1. HfPtAu2 in Pmmn: r²SCAN volume-normalized absorption cross section of a small nanosphere in water (400–700 nm) 10 μm²/μm³, volume-normalized absorption cross section of a small nanosphere in water (700–1350 nm) 7.1 μm²/μm³
2. AmCmZr2O7 in Imma: r²SCAN net magnetic moment 1 μB per formula unit, magnetic polarization J 0.077 T
3. Si2O3Cl2 in R-3: r²SCAN+rVV10 E_form -2.46 eV per atom
4. NiAu3Zn in Cmcm: r²SCAN Bader partial charge averaged over Ni sites 0.28 e, Bader partial charge averaged over Au sites -0.32 e, Bader partial charge averaged over Zn sites 0.69 e
5. C12H13N3O in P-1: r²SCAN+rVV10 minimum hydrogen–nitrogen bond distance d_min 1.03 angstrom, minimum carbon–hydrogen bond distance d_min 1.08 angstrom, minimum carbon–oxygen bond distance d_min 1.22 angstrom, minimum carbon–nitrogen bond distance d_min 1.31 angstrom, shortest C–C distance 1.38 angstrom
6. Ti2Ir2In in P4/mbm: r²SCAN absorptive part ε_2 of the interband dielectric function averaged from 800 to 2500 nm 33
7. Ti3Si in Cmcm: r²SCAN plasma frequency 1.72 eV, RMS Fermi velocity 2.10 ×10⁵ m/s, resistivity–mean free path product (ρλ) 37.9 ×10⁻¹⁶ Ω m², minimum unscreened plasma frequency 1.59 eV, ħω_p (max) 1.93 eV, best-axis ρλ 30.5 ×10⁻¹⁶ Ω m²
8. ScRhSb in F-43m: r²SCAN modulus of rigidity (G) 48.3 GPa, modulus of elasticity in tension 128 GPa, lateral contraction ratio ν 0.33, density 7.21 g/cm^3, inverse volume compressibility 123 GPa, A^U 0.05
9. NpCl4 in I4_1/amd: r²SCAN+U Bader partial charge averaged over Np sites 2.39 e, Bader partial charge averaged over Cl sites -0.60 e
10. Ba3Rh2Sn3 in Cmcm: r²SCAN hyperbolic window width 0.00 eV, absorptive part ε_2 of the interband dielectric function averaged from 800 to 2500 nm 27
11. BiCuSnSe3 in P2_1/m: r²SCAN+rVV10 mean energy of the filled tin 5s states measured from the valence band edge -6.08 eV, per-atom electron population of the occupied Sn(5p) states 1.7, per-atom electron population of the occupied Se(4p) states 4.6, mean energy of the filled selenium 4p states measured from the valence band edge -3.00 eV
12. VMnB4 in I-4m2: r²SCAN volume-normalized absorption cross section of a small nanosphere in water (400–700 nm) 15 μm²/μm³, volume-normalized absorption cross section of a small nanosphere in water (700–1350 nm) 4.4 μm²/μm³